Calculations on phosphorus trapped by the aluminum vacancy in Al1 Co1 [Pm-3m, No. 221] (P coordinated by 8 Co and 6 Al, vacancy formation energy included, P referenced to P2 gas and removed Al to elemental Al) with r2SCAN+rVV10 on rescaled r2SCAN geometries (remark: not checked against measurements; run without spin, though r2SCAN would give the crystal moments) yield a solution energy (without zero-point energy) of -0.08 eV and a solution energy (with zero-point energy from r2SCAN) of -0.06 eV. Calculations on Si on Al's site in Ru2Al3 [I4/mmm] (the lowest of the inequivalent sites) with optB86b-vdW on r2SCAN geometries (remark: not checked against measurements) yield a solution energy (against bulk Si and bulk Al) of -0.20 eV. Calculations on the Mg interstitial in Al1 N2 Ti1 [I41/amd, No. 141] (atomically ordered alloy) with r²SCAN (remark: not checked against measurements; a lower, disordered structure isn't counted; it pushes an atom of Al off its site) yield a solution energy (against bulk Mg) of 8.56 eV. Calculations on Sn incorporated on the N sublattice in N1 Ta1 [P-6m2, No. 187] (chemical potentials bounded by the elemental phases or spontaneous vacancy formation, competing compounds not considered) with optB86b-vdW on r2SCAN geometries (remark: not checked against measurements; may not be converged with the cell's size) yield a solution energy (Ta-rich, Sn from bulk Sn) of 9.45 eV and a solution energy (N-rich, Sn from bulk Sn) of 12.12 eV. Calculations on interstitial B in Ta2C [P-3m1] (most stable site, B taken from α-rhombohedral B) with r2SCAN+rVV10 on rescaled r2SCAN geometries (remark: not checked against measurements) yield a solution energy (without zero-point energy) of 0.29 eV. Calculations on Rh incorporated on the B sublattice in B2 Hf1 [P6/mmm, No. 191] (chemical potentials bounded by the elemental phases or spontaneous vacancy formation, competing compounds not considered) with PBEsol on r2SCAN geometries (remark: not checked against measurements; may not be converged with the cell's size) yield a solution energy (Hf-rich, Rh from bulk Rh) of 2.94 eV and a solution energy (B-rich, Rh from bulk Rh) of 4.56 eV. With optB86b-vdW on r2SCAN geometries, we obtain for Ti incorporated on the vanadium sublattice in Al1 C1 V2 [P63/mmc, No. 194] (remark: not checked against measurements) a solution energy (against bulk Ti and bulk V) of -0.39 eV. With RPBE on r2SCAN geometries, we obtain for an extra Bi atom in amorphous Ru50Ti50 (relaxed from the largest voids, mean over sites) (remark: not checked against measurements; a learned potential made the glass) a solution energy (against bulk Bi) of 1.38 eV.